Computed values

With PET-OMat-S (machine-learned potential), we obtain for Lu2AlSi2 [Immm] a formation energy of -0.68 eV per atom.